| crystal | symmetry | theory | volume [Å³/atom] |
|---|---|---|---|
| trigonal Ge₂Bi₂Se₅ | P3̄m1 | r2SCAN+rVV10 | 25.9 |
| cubic ordered PtAl₀.₂₅Ga₁.₇₅ | P4̄3m | MACE-MPA-0 (machine-learned potential) | 18.0 |
| WReCo2P2 | Pmn21 | SevenNet-l3i5 (machine-learned potential) | 12.1 |
| LaYAl2O6 | R32 | DFT-PBE | 10.8 |
| cubic RbSbO₃ | Pm3̄m | DFT (r2SCAN) | 13.1 |
| rhombohedral PbGeCTe | R3m | rev-vdW-DF2 | 21.7 |
| InAlO3 | R32 | DFT-PBE | 10.9 |
| cubic ordered Ba₀.₅Sr₀.₅TiO₃ | Fm3̄m | PBE+U | 12.7 |
| Na3LiBrCl3 | R3m | DFT-PBE | 29.1 |
| cubic Na₃Bi | - | SevenNet-l3i5+D3(BJ) (machine-learned potential) | 25.9 |
| monoclinic CoPdNi₆Ge₄Si₄ | Cm | DFT-PBE | 13.3 |
| orthorhombic Ta₂MoSi₆ | C222 | DFT-PBEsol | 14.0 |